Calculated properties

orthorhombic Ag2TlAsS4 [I222, #23], (010) face, 10.2 Å slab; DFT-HSE06; theoretical E_gap 2.20 eV
cubic HfAuIn [F-43m, #216]; DFT-r2SCAN; a-axis lattice constant 6.430 angstrom
trigonal ScHf3Al8 [P3m1, #156], Sn_Al defect (site 3 of 4), site fraction 1/24; DFT-HSE06; substitution energy E_sub 0.91 eV
monoclinic BaAgBiS3 [P2_1/m, #11]; DFT-PBEsol; theoretical Eg^dir 1.147 eV
orthorhombic cadmium selenide (CdSe) [Pmmn, #59], (100) face, 8.6 Å slab; r2SCAN+SOC (remark: doubtful: it includes the strain energy of another functional's geometry); surface formation energy 0.32 J m⁻²
In4S5Br, ultrathin sheet, middle dopant pair; DFT-PBEsol (remark: doubtful); work function Φ 4.47 eV
Rh2Co, (0001) film, about 13 Å thick ({111} on the underlying cubic axes); HSE12s; theoretical E_gap 0.00 eV
rhombohedral Ba3MgY3Se8 [R-3m, #166]; DFT-r2SCAN; N(E) within ~0.4 eV of EF 0.217 states/eV per atom
orthorhombic Ag2CdGeSe2Te2 [Fmm2, #42]; DFT-r2SCAN; bulk elastic modulus 47 GPa
NbAu2 [I4/mmm], W substituting for Nb, 1 in 9; DFT-r2SCAN; a-axis lattice constant 2.923 angstrom; unit cell dimension c 12.21 angstrom; average distance from the impurity site to the 12 nearest atoms 2.863 angstrom; relative change in volume per atom -0.491 %
Na4InBr5, (100) slab, roughly 14 Å in thickness, a {310} face of the cubic parent, outermost sodium substituted with potassium; optB88-vdW; ionisation energy 3.84 eV
ScSbSe, (110) slab, about 11 Å thick, orientation given in the ordered crystal's axes, with yttrium in place of the outermost scandium; DFT-r2SCAN; N(E) within ~0.2 eV of EF 0.377 states/eV per atom
rhombohedral Na2MnTeO6 [R3, #146]; MS-B86bl; theoretical width of the largest electronic gap close to EF 2.025 eV; theoretical gap between the highest occupied and lowest unoccupied levels 2.025 eV
Ti4WGe3 [I4/mcm]; HSE12s; theoretical E_gap 0.00 eV
1T-zirconium ditelluride, Ta_Zr defect, site fraction 1/9; DFT (LDA); N(E) within ~0.4 eV of EF 0.395 states/eV per atom
monoclinic SrRh2As2 [P2_1/c, #14]; DFT-r2SCAN; volume 20.2 Å³/atom
monoclinic HfPt3S8 [C2/m, #12], ultrathin sheet, 1L nanosheet; DFT-r2SCAN; harmonic average of the effective mass of holes over crystal directions 1.093 m₀
monoclinic MgCd2ZnO4 [P2/m, #10], Cd_Zn (q = 0) defect, simulation box of 32 atoms; DFT-HSE06; theoretical width of the largest electronic gap close to EF 1.820 eV; theoretical gap between the highest occupied and lowest unoccupied levels 1.820 eV
monoclinic Sc8Se3S4 [C2/m, #12], Vac_Sc (q = 0) defect (next to 3 S and 2 Se), simulation box of 30 atoms; DFT-r2SCAN; mean outward relaxation of the nearest neighbours around the defect -0.013 angstrom; maximum change in position of a host atom 0.142 angstrom
21R-silicon carbide [R3m, #160], Bi_Si defect (site 2 of 7), dopant: Bi, 14.3%; r2SCAN+D4; net μ_spin per cell 1 Bohr magnetons; highest spin magnetic moment among all atomic sites 0.481 Bohr magnetons
BaPb3, (0001) film, about 14 Å thick; r2SCAN+rVV10; N(E) within ~0.2 eV of EF 0.417 states/eV per atom
orthorhombic Y2Ir4NiGa3 [C222, #21], Rh_Ir defect (site 1 of 3), site fraction 1/12; DFT-PBEsol; N(E) within ~0.4 eV of EF 0.654 states/eV per atom
monoclinic RbAgO2 [C2/c, #15], (100) face, 9.8 Å slab; DFT-PBEsol; ionisation energy 5.18 eV
tetragonal TiNbSb [I4mm, #107], (100) face, 3.5 Å slab; vdW-DF3-opt2; work function Φ 3.95 eV